DFT results

| crystal | case | functional | remark | log10 of the desorption rate constant in s⁻¹ (200 °C) | log10 of the desorption rate constant in s⁻¹ (300 °C) | log10 of the desorption rate constant in s⁻¹ (400 °C) |
|---|---|---|---|---|---|---|
| Al(C2H5)2(dmap) adsorbed on Al-terminated Ni2Al3(10-11) | dmap: 1-dimethylamino-2-propoxide | detailed balance with unit sticking on rev-vdW-DF2 | this method missed its lab check on binding energies | -1.8 | 1.7 | 4.2 |